Simulation summary

nickel monosilicide [Pmmn, no. 59] | r²SCAN | interband imaginary permittivity ε″ at 0.5 eV 16 | interband imaginary permittivity ε″ at 0.75 eV 21 | interband imaginary permittivity ε″ at 1 eV 21 | interband imaginary permittivity ε″ at 1.25 eV 23 | interband imaginary permittivity ε″ at 1.5 eV 23 | interband imaginary permittivity ε″ at 2 eV 21